DFT results

Within GGA-PBEsol, intermetallic Y5RhAu9 [No. 8] is found to have a resistivity ρ at 300 K of 24.9 uOhm cm.
intermetallic Li2CuAl [No. 216] was studied in r²SCAN, where its resistivity ρ at 300 K equals 6.3 uOhm cm.
Within r²SCAN, Mg2Ni9Ge8 (magnesium nickel germanide) [No. 162] is found to have a resistivity ρ at 300 K of 24.3 uOhm cm.
Sc8N7 [Fm-3m] was studied in GGA-PBEsol, where its resistivity ρ at 300 K equals 19.7 uOhm cm.
Within GGA-PBEsol, Sc2AsSe [No. 166] is found to have a resistivity ρ at 300 K of 17.8 uOhm cm.
Sc2Hf2InGaN2 [No. 156] was studied in r²SCAN, where its resistivity ρ at 300 K equals 16.9 uOhm cm.
intermetallic PdSn [No. 62] was studied in r²SCAN, where its resistivity ρ at 300 K equals 11.9 uOhm cm.
Within r²SCAN, Hf2B2N [R-3m] is found to have a resistivity ρ at 300 K of 10.7 uOhm cm.